Compound & Symmetry & System & Theory & Remark & Result \\
\hline
Au4GaPb & R3 & at 3 GPa & RPBE & - & D(E) averaged from about 0.2 eV below to about 0.2 eV above E$_F$ 0.333 states/eV per atom \\
Au$_6$CSi$_2$ & P$\bar{6}$2m, hexagonal & - & DFT (PBE) & doubtful & D(E) averaged from about 0.2 eV below to about 0.2 eV above E$_F$ 0.354 states/eV per atom \\
TaNbN$_2$ & C2/m, monoclinic & -3% equibiaxial strain in (001) & DFT-LDA & - & D(E) averaged from about 0.2 eV below to about 0.2 eV above E$_F$ 0.182 states/eV per atom \\
TaSe2 & - & sheet & DFT (PBE) & - & D(E) averaged from about 0.2 eV below to about 0.2 eV above E$_F$ 0.595 states/eV per atom; average two-dimensional elastic modulus E$_{2D}$ 76.75 N/m \\
SnGe & Imm2, orthorhombic & [010] axis strained uniaxially by +3.6% & r2SCAN meta-GGA & - & D(E) averaged from about 0.2 eV below to about 0.2 eV above E$_F$ 0.066 states/eV per atom; strain energy per atom 9.140 meV atom⁻¹; uniaxial normal stress (compression negative) 2.834 GPa \\
Ca2La & Fd-3m & - & r2SCAN meta-GGA & - & D(E) averaged from about 0.2 eV below to about 0.2 eV above E$_F$ 2.457 states/eV per atom \\
ZrTiCo$_2$Si$_4$ & Pm, monoclinic & +3% equibiaxial strain in (100) & r2SCAN meta-GGA & - & D(E) averaged from about 0.2 eV below to about 0.2 eV above E$_F$ 0.515 states/eV per atom; strain energy per atom 22.50 meV atom⁻¹; average in-plane stress (σ$_{xx}$ + σ$_{yy}$)/2 (tensile > 0) 8.473 GPa \\
TaSiCSn & Pmm2, orthorhombic & using the GeSiCSn cell parameters & r2SCAN meta-GGA & - & D(E) averaged from about 0.2 eV below to about 0.2 eV above E$_F$ 0.587 states/eV per atom; mean Fermi velocity ⟨v$_F$⟩ 3.268 10⁵ m/s \\
C40 tantalum digermanide & - & [0001] axis strained uniaxially by +1% & r2SCAN meta-GGA & - & D(E) averaged from about 0.2 eV below to about 0.2 eV above E$_F$ 0.351 states/eV per atom; strain energy per atom 1.921 meV atom⁻¹; uniaxial normal stress (compression negative) 3.908 GPa \\
yttrium trialuminide & Fm$\bar{3}$m, cubic & - & rev-vdW-DF2 & - & D(E) averaged from about 0.2 eV below to about 0.2 eV above E$_F$ 0.586 states/eV per atom \\
Ir$_4$SiGe & P$\bar{6}$m2, hexagonal & - & optB86b-vdW & - & D(E) averaged from about 0.2 eV below to about 0.2 eV above E$_F$ 0.492 states/eV per atom \\
SnP & I4mm & -3% biaxial strain in the (001) plane, other dimensions held & DFT (PBE) & - & D(E) averaged from about 0.2 eV below to about 0.2 eV above E$_F$ 0.233 states/eV per atom; mean Fermi velocity ⟨v$_F$⟩ 13.95 10⁵ m/s; strain energy per atom 28.82 meV atom⁻¹; average in-plane stress (σ$_{xx}$ + σ$_{yy}$)/2 (tensile > 0) -7.371 GPa \\
Hf$_2$SSe$_2$Te & - & two-dimensional crystal & PBE+D3(BJ) & - & D(E) averaged from about 0.2 eV below to about 0.2 eV above E$_F$ 0.197 states/eV per atom \\
Pt$_2$Te$_2$SeS & Pm, monoclinic & - & DFT (PBE) & - & D(E) averaged from about 0.2 eV below to about 0.2 eV above E$_F$ 0.289 states/eV per atom \\
CuZnS$_2$ & P$\bar{4}$m2, tetragonal & +2% equibiaxial strain in (110) & DFT (PBE) & - & D(E) averaged from about 0.2 eV below to about 0.2 eV above E$_F$ 0.653 states/eV per atom; mean Fermi velocity ⟨v$_F$⟩ 3.202 10⁵ m/s; strain energy per atom 2.826 meV atom⁻¹; average in-plane stress (σ$_{xx}$ + σ$_{yy}$)/2 (tensile > 0) 1.316 GPa \\
NbTiIr4 & F-43m & - & revPBE & - & D(E) averaged from about 0.2 eV below to about 0.2 eV above E$_F$ 1.322 states/eV per atom \\